Computed values

Compound  Symmetry  Case  Method  Remark  Result
digallium pentatelluride  I4/m, no. 87  -  mBJ  -  hole mass (harmonic mean over directions) 0.532 m_e
Ag2LiSbTe4  I-42m, no. 121  -  PET-OMAD-S+D3(BJ) (machine-learned potential)  -  elastic constant C44 13.04 GPa; Poisson's ratio (Hill average) 0.374; longitudinal speed of sound in a polycrystal 2.958 km/s; transverse speed of sound in a polycrystal 1.327 km/s; elastic Debye temperature 142.8 K
Pt2Ni  P-3m1, no. 164  -  GGA-PBEsol  -  magnetic moment 0.45 μB per atom
CaHfN2  Pmmn, no. 59  -  PET-OMat-S (machine-learned potential)  -  bulk modulus 115 GPa
urea (CH4N2O)  -  under an applied pressure of 2 GPa  TASK  -  electron effective mass 2.68 electron masses
AgCu2ZrSe4  I-42m, no. 121  -  r²SCAN  -  formation energy -0.58 eV per atom
AlB2-type niobium diboride  P6/mmm, no. 191  -  r²SCAN  -  bulk modulus 296 GPa
MgRuO4  I4_1/amd, no. 141  -  SCAN  -  largest spin moment on one atom 0.000 μB
YCu2O4  I4_1/a, no. 88  -  r²SCAN  -  volume 10.9 Å³ per atom
HfNb2Si3Ge3  C2  -  r²SCAN  -  density of states within about 0.2 eV of the Fermi level 0.223 states/eV per atom
AuZn5  P4/mmm, no. 123  -  HSE06  -  computed band gap 0.00 eV
Bi2Se3O10  C2/c, no. 15  -  SCAN  doubtful: it includes the strain energy of another functional's geometry  formation energy -1.04 eV per atom
zinc telluride  P6_3/mmc, no. 194  -  MGGAC  -  density of states within about 0.2 eV of the Fermi level 0.224 states/eV per atom; mean Fermi velocity 4.520 10⁵ m/s
ZrMnO4  P2_1/c, no. 14  -  HSE06  -  computed band gap 2.32 eV
Fe7SnAl4  P-3m1  -  GGA-PBEsol  -  lattice constant a 4.083 Å; lattice constant c 10.32 Å; density 6.880 g/cm³; mean distance to the nearest neighbour 2.427 Å
PdHgIn4  Imma, no. 74  -  r²SCAN  -  density 8.727 g/cm³; mean distance to the nearest neighbour 2.787 Å; lattice constant a 9.404 Å; lattice constant b 13.13 Å; lattice constant c 9.444 Å